Within HSEsol, MgTiO3 [P4mm] (at 5 GPa) is found to have a computed smallest direct gap of 4.860 eV. Experiment gives MgTiO3 (R-3) at ambient pressure a band gap of 3.7 eV (298 K).
Within PBEsol, Na2PdBr3Cl [Amm2] is found to have a computed smallest direct gap of 0.783 eV.
matlockite-type BaFCl (uniaxially strained by +1% along [110]) was studied in HSE06@PBE, where its computed smallest direct gap equals 6.882 eV.
Within HSE06@PBE, ordered Na0.5Li0.5BaSb [P-62m, No. 189] is found to have a computed smallest direct gap of 1.389 eV.
Within GW (G0W0@PBE), lime (CaO) is found to have a computed smallest direct gap of 6.343 eV. Measurements on CaO (Fm-3m) find a smallest direct gap of 6.88 eV (NaCl type, single crystal, 2 K, direct gap at X point).
GeSi2N4 [P21/m, No. 11] was studied in HSE06@PBE, where its computed smallest direct gap equals 5.384 eV.
Within HSE06@PBE, ordered InGa0.5Al0.5O3 [R3, No. 146] ((0001) in-plane biaxial strain of -4.5%, no out-of-plane cell relaxation) is found to have a computed smallest direct gap of 4.415 eV.
3C-silicon carbide was studied in LDA, where its computed smallest direct gap equals 4.533 eV. Measurements on it find a smallest direct gap of 6.0 eV (cubic, 300 K).